DFT results

substitutional rhenium on an palladium site in a-Pd<sub>80</sub>Si<sub>20</sub>, mean over sites
functional: PBEsol on r2SCAN geometries
remark: not checked against measurements; a learned potential made the glass; only 1 site gave a value; sites were chosen for an easy hop of the host's atom
migration barrier into a neighboring Pd vacancy: 0.48 eV

substitutional silver on an palladium site in a-Pd<sub>80</sub>Si<sub>20</sub>, mean over sites
functional: r2SCAN
remark: not checked against measurements; a learned potential made the glass; only 2 sites gave a value; sites were chosen for an easy hop of the host's atom
migration barrier into a neighboring Pd vacancy: 0.23 eV